DFT results

When wurtzite mercury selenide is calculated with r2SCAN with spin-orbit coupling, the E_inv (r2SCAN, negative for inverted bands) is -0.70 eV. When HfAsTe in Immm is calculated with r2SCAN with spin-orbit coupling, the E_inv (r2SCAN, negative for inverted bands) is -1.64 eV. When BiInCdTe in #65 is calculated with r2SCAN with spin-orbit coupling, the E_inv (r2SCAN, negative for inverted bands) is -0.12 eV. We ran r2SCAN with spin-orbit coupling on Sb2Po2Se in #166 and found that its E_inv (r2SCAN, negative for inverted bands) is -0.79 eV.